{"compound": "InSiSe₃", "space_group": "P3̄1m", "method": "r²SCAN's bands fitted to HSE06's (with spin-orbit coupling)", "band-gap energy of the bands employed, from HSE06 with spin-orbit coupling (SOC) [eV]": 1.62}
{"compound": "TiPr₂O₅", "space_group": "Pnma", "system": "element: O, site: O2", "method": "the Bethe-Salpeter equation for an X-ray absorption spectrum (on r²SCAN's bands)", "remark": "at one of O's 5 sites", "O K-edge XANES first-peak cross section (BSE) [Mb]": 1.41}